Q: What does r²SCAN+U give for CrSnO₄ in C2/m?
A: The magnitude of the Cr spin magnetic moment with spin-orbit coupling is 1.81 μB and the net spin moment with SOC is 2.00 μB per formula unit.

Task: estimate the r2SCAN result for V₂PdC in R-3m.
Answer: ωp 5.25 eV, √⟨v_F²⟩ 4.29 ×10⁵ m/s, ρλ 8.01 ×10⁻¹⁶ Ω m², smallest principal plasma frequency 3.42 eV, maximum plasma energy ħω_p 5.96 eV and resistivity scaling figure of merit ρλ for the best axis 6.28 ×10⁻¹⁶ Ω m²

Task: estimate the r²SCAN+rVV10 result for Fr₂AgCl₇ in I4/mmm.
Answer: average volume of francium atoms by Bader partitioning 42.9 Å³, average volume of silver atoms by Bader partitioning 15.3 Å³ and average volume of chlorine atoms by Bader partitioning 29.0 Å³

Task: estimate the r²SCAN+rVV10 shifted to the HSE06 gap result for Rb₃YCl₆ in C2/c.
Answer: direct optical absorption onset E_onset at 1 μm⁻¹ 6.62 eV, computed offset of the absorption onset above the band gap 0.21 eV, direct optical absorption onset E_onset at 10 μm⁻¹ 6.80 eV, α_dir(589 nm) 0.00 per μm and ideal solar cell efficiency η (thickness L = 0.5 μm, direct absorption) 0.0 %

Q: What does r2SCAN give for RhInGa₂ in Cmcm?
A: The elastic stiffness constant C44 is 30.1 GPa, the elastic stiffness constant C55 is 74.9 GPa and the elastic stiffness constant C66 is 58.0 GPa.

Q: What does r2SCAN give for Y₂Sn in P-62m?
A: The Fermi-level DOS including spin-orbit effects is 0.35 per eV per atom.

Task: estimate the r2SCAN result for BaPd2Au3 in P6/mmm (remark: metallic, and in good metals electrons carry most of the heat).
Answer: bulk/shear modulus ratio 2.69, longitudinal acoustic velocity 3.57 km/s, transverse elastic wave velocity vt 1.78 km/s, average acoustic velocity 2.00 km/s, Debye temperature TD 216 K and glass limit of κ_lat 0.52 W/mK

Task: estimate the r2SCAN result for SrGa2B2O7 in Cmcm.
Answer: electron mass parallel to the c-axis 0.39 m_0, me*[100] 0.45 m_0 and electron effective mass along [010] 0.48 m_0

Q: What does r2SCAN give for FeCo₄Ir₁₅ in P4/mmm?
A: The ⟨q_Bader⟩(Fe) is 0.92 e, the ⟨q_Bader⟩(Co) is 0.64 e and the ⟨q_Bader⟩(Ir) is -0.23 e.

Q: What does HSE06 give for CeBS₃ (cerium thioborate) in Pna2₁?
A: The computed E_gap is 3.34 eV.

Q: What does r²SCAN shifted to the HSE06 gap give for orthorhombic inverse perovskite Ca₃GeO in Pnma?
A: The real part of the refractive index for E ∥ a at 589 nm is 3.37, the refractive index along the b axis at 589 nm is 3.40 and the real part of the refractive index for E ∥ c at 589 nm is 3.41.

Q: What does r2SCAN give for Ba₃ScIr₂O₉ in P-3m1?
A: The shear modulus is 88.0 GPa, the Young's modulus E is 226 GPa, the negative ratio of transverse to axial strain is 0.28, the volumetric mass density is 8.18 g/cm^3, the bulk modulus −V(∂P/∂V) is 172 GPa and the Ranganathan–Ostoja-Starzewski anisotropy index is 0.00.

Q: What does r2SCAN give for Sr₂Ni₄InAs₃ in P-4m2?
A: The Sr 4d projected DOS at the Fermi level (states/eV per Sr atom) is 0.42, the Ni 3d projected DOS at the Fermi level (states/eV per Ni atom) is 0.86, the In 5s projected DOS at the Fermi level (states/eV per In atom) is 0.093, the In 5p projected DOS at the Fermi level (states/eV per In atom) is 0.40, the As 4s projected DOS at the Fermi level (states/eV per As atom) is 0.053 and the As 4p projected DOS at the Fermi level (states/eV per As atom) is 0.45.

Q: What does r2SCAN give for TiMnIrGe in F-43m?
A: The VB1–VB2 splitting is 0.00 eV.

Task: estimate the r2SCAN result for Ti₂BiN in P6₃/mmc.
Answer: interband imaginary permittivity ε″ at 3 eV 12 and interband imaginary permittivity ε″ at 5 eV 11

Task: estimate the r2SCAN result for Mg₂Pd₅In in Pbam.
Answer: small-sphere absorption in water over the 400–700 nm range 19 μm²/μm³ and small-sphere absorption in water over the 700–1350 nm range 3.6 μm²/μm³

Task: estimate the r2SCAN result for K₂SrBe₂Cl₈ in R-3m.
Answer: average volume of potassium atoms by Bader partitioning 21.1 Å³, average volume of strontium atoms by Bader partitioning 20.9 Å³, average volume of beryllium atoms by Bader partitioning 1.8 Å³ and average volume of chlorine atoms by Bader partitioning 31.5 Å³

Task: estimate the r2SCAN result for BaAuAl₃ in Cmcm.
Answer: Ba 5d projected DOS at the Fermi level (states/eV per Ba atom) 0.47, Au 5d projected DOS at the Fermi level (states/eV per Au atom) 0.078 and Al 3p projected DOS at the Fermi level (states/eV per Al atom) 0.31

Task: estimate the r²SCAN+U+rVV10 result for C8H18N2O12Se2V2 in P-1.
Answer: magnetic moment 0.00 μB/atom

Task: estimate the r2SCAN result for CoMn₂Te₄ in C2/m.
Answer: cell volume per atom 23.6 A^3/atom

Task: estimate the r²SCAN+rVV10 result for BaYAgSe₃ in Cmcm.
Answer: compression modulus 51 GPa

Q: What does r²SCAN+rVV10 shifted to the HSE06 gap give for KCaCdBr₅ in C2/c?
A: The index of refraction at 589 nm approximately perpendicular to the bc-plane is 1.77, the refractive index along the b axis at 589 nm is 1.78 and the principal refractive index at 589 nm (axis inclined 8° to c) is 1.81.

Q: What does r2SCAN give for BaCo₂GeAs in I4mm?
A: The Co quadrupolar coupling magnitude is 16.9 MHz, the highest ν_NQR(Co) is 3.46 MHz, the EFG Vzz (Ge) is 3.92 ×10²¹ V/m², the EFG asymmetry parameter η at the Ge site is 0.18, the Ge quadrupolar coupling magnitude is 18.6 MHz and the highest ν_NQR(Ge) is 3.09 MHz.

Task: estimate the r2SCAN result for YZrP in I4/mmm.
Answer: ρλ product along the least favorable axis 31.8 ×10⁻¹⁶ Ω m² and current spin polarisation P 7 %